First-principles data

[LDA] AlBa2O5Sc in Imma, orthorhombic: CBM effective mass = 0.57 m_0
[r²SCAN] Cl2Fr2I3Na3 in Cm, monoclinic: CBM effective mass = 0.34 m_0
[SCAN] HgLi2S2 in I4/mmm, tetragonal: CBM effective mass = 0.41 m_0
[TASK] MgO5SiZr in Cc, monoclinic: CBM effective mass = 2.12 m_0